Computed values

Compound & Space group & Case & Theory & Remark & Result \\
\hline
baddeleyite-type HfO$_2$ & - & Si-W pair (Si$_{Hf}$–W$_{Hf}$), charge -1, spin 1/2, about C1 symmetry, nucleus: Si with 3 O at 1.67 to 1.70 Å, part of the defect, 4.2 Å from the atom with the most spin & r2SCAN on HSE06 geometries & may be spin-contaminated & atomic spin population (Voronoi partitioning) -0.600 electrons \\
wurtzite ZnO & P63mc & Ag on Zn's site next to Sn on Zn's site, in its lowest form at each charge & DD-r2SCAN & not checked against measurements & Ω$_{rel}$ for q = +2 with E$_F$ at the valence-band maximum 19.1 Å³; relaxation volume of the defect with charge +2, electron chemical potential at the CBM 24.0 Å³; strain derivative of the defect formation energy, dE_f/dε, for biaxial tension in the (001) plane, q = +2, E$_F$ at the VBM -265 meV/%; lowest slope of formation energy vs. tensile strain among defect orientations, uniaxial stress along [100], charge +2, Fermi level at the valence band maximum -110 meV/%; strain coefficient of the formation energy (tension positive) for uniaxial loading along [100] with free lateral relaxation, most positive over orientations, charge +2, Fermi level at E$_V$ -50 meV/% \\
2H-MoSe$_2$ & - & Mo-site Ir (Ir$_{Mo}$) & DD-RSH-CAM & a lower state may be missing & ZPL position for electron capture by a center of charge +1 0.88 eV; Franck-Condon shift d$_{FC}$ for capture of an electron by a center of charge +1 0.08 eV; emission maximum assuming radiative electron capture by a center of charge +1 0.80 eV; 300 K emission peak width (FWHM) for capture of a CBM electron by the +1 charge state 0.15 eV \\
silicon on the hafnium site with added hydrogen near the interface of a-HfO$_2$ on a-InGaZnO$_4$ & - & 2.6 Å into the amorphous HfO2 from interface 1 & HSE & one site in one model; its depth differs with its charge; not checked against measurements & binding energy with respect to atomic H (positive = exothermic binding), q = +1 → +1 4.83 eV; detachment energy of hydrogen as a free atom when the Fermi level lies at the conduction band edge of amorphous InGaZnO$_4$ 3.51 eV \\
a-In-Ga-O (cation ratio In:Ga = 3:1) & - & In atom (bonded to 6 O; 3.78 Å from the defect) at interstitial H (charge +1; as a hydroxyl; nearest metals Ga at 2.5 Å, In at 2.6 Å, In at 2.9 Å, In at 3.0 Å and In at 3.1 Å) & r²SCAN & not checked against measurements; a learned potential made the glass; without the cell's charged background, about 0.2 eV higher per unit of positive charge; with the core hole its sign may differ & In 1s XPS binding energy shift (initial-state approximation) referenced to the mean of all In sites in the defect-free film 0.24 eV; initial-state ΔBE(In 1s) vs. the same atom without the defect 0.02 eV \\
4H-SiC(0001), with one OH on each top Si atom & - & recoil ejection of H from the surface, kick along the outward normal to the H atom, which has 1 H-O bond to the surface and is outermost, 0.98 nm² cell at 0 K, one trajectory after a recoil of 6.218 eV & r2SCAN molecular dynamics & - & displacement of H along the outward surface normal after 1.63 fs 0.53 Å; displacement of H along the outward surface normal after 3.71 fs 1.03 Å; displacement of H along the outward surface normal after 8.23 fs 1.54 Å; displacement of H along the outward surface normal after 16.05 fs 2.02 Å; displacement of H along the outward surface normal after 23.72 fs 2.51 Å; displacement of H along the outward surface normal after 32.22 fs 3.03 Å \\
InGaZnO$_4$ & P2/m & Zn-vacancy pair (Zn$_{Ga}$–V$_{O}$), Ga and Zn ordered in rows, charge 0, spin 1/2, on the O site with 2 Ga and 2 Zn at a mean 1.99 Å, about Cs symmetry, nucleus: In with 6 O at 2.15 to 2.23 Å, 3.56 Å from the atom with the most spin, mean of 2 alike & PBEsol on HSE06 geometries & this charge is never the stable one & ¹¹⁵In nuclear quadrupole coupling constant 178 MHz; atomic spin population (Voronoi partitioning) 0.004 electrons \\
TiSi$_2$ & Fddd & substrate-free layer, 1.24 nm thick, parallel to the (010) plane, with a the shortest axis and c the longest, 18 atomic layers, both faces Si-terminated and cut 0.72 Å above the next Ti layer, with 4.9 F atoms/nm² adsorbed in an ordered layer on the top face, 300 K, current along [100], by projection on atomic spheres & r²SCAN & - & G$_{ads}$/G$_{total}$ (ballistic, adsorbed F) 0.6 %; ballistic conductance projected onto layer 1 from the top (Si), normalised to the total 2.1 %; ballistic conductance projected onto layer 2 from the top (Ti), normalised to the total 11.0 %; ballistic conductance projected onto layer 3 from the top (Si), normalised to the total 1.4 %; ballistic conductance projected onto layer 4 from the top (Si), normalised to the total 1.1 %; ballistic conductance projected onto layer 5 from the top (Ti), normalised to the total 10.7 % \\
O vacancy with added 2 H near the interface of SiO2 on relaxed Si0.25Ge0.75(001) & - & 0.0 Å into the amorphous SiO2 from interface 1 & HSE & one site in one model & net spin polarization N↑ − N↓ in charge state 0 0.00 μ_B \\
solid Y(hmds)(C10H9)2 (C10H9 has SMILES Cc1cc2cccc[c-]2c1) & - & molecular crystal, space group P21/c, 4 formula units per primitive cell, hypothetical packing copied from the Gd analogue & PBE0-D4//rev-vdW-DF2 & the same calculation in rev-vdW-DF2 missed its lab check on differences between like compounds & ΔE$_{sub}$ (static, no vibrations) 128.3 kJ/mol; heat of sublimation at 298 K (approximated as static energy − 2RT) 123.3 kJ/mol; D4 dispersion correction to the static sublimation energy 153.5 kJ/mol \\
oxygen interstitial close to the amorphous La$_2$O$_3$/amorphous SiO$_2$ interface & - & 1.8 Å into the amorphous La2O3 from interface 1, bonded to 4 La at charge +2, bonded to 4 La at charge -2, Fermi level at the VBM of amorphous La2O3, against O2 molecules & r²SCAN & one site in one model; includes a wider rearrangement of the stack; the defect moves or rebonds away from this site; not converged with the cell's size; not checked against measurements & formation energy (q = -1) 0.83 eV; formation energy (q = -2) 1.39 eV \\
decomposition of surface-bound SiH(CH$_3$)$_3$ to surface-bound Si(CH$_3$)$_3$ and H on Ru(0001) with 11.8 coadsorbed F atoms per nm² & - & 1.02 nm² cell & r2SCAN+rVV10//rev-vdW-DF2 & the same calculation in rev-vdW-DF2 missed its lab check on clean surfaces' barriers; the barrier may be too high, as the path starts above the reactants' lowest state; the clean surface's value is doubtful & transition-state energy relative to that on the clean surface, both referenced to the gas phase 0.31 eV \\